{"compound": "amorphous SiO2 with 4.1 OH per nm²", "system": "reaction O-[C5H13O2Si]* + MoF6 → O-MoF5* + [C5H13O2Si]F at a full inhibitor layer of trimethoxy(propyl)silane (bound by Si(nPr)(OMe)3 + H* → SiC5H13O2* + CH4O; 2.8 per nm²), 1.45 nm² cell", "method": "r²SCAN+rVV10", "remark": "an unconfirmed saddle; one patch of a glass that a learned potential made; the slab has a lower form", "Bader charge of the reacting O atom at the transition state [e]": -1.46, "Bader charge of the reacting Si atom at the transition state [e]": 3.21, "Bader charge of the reacting Mo atom at the transition state [e]": 3.17, "Bader charge of the reacting F atom at the transition state [e]": -0.74}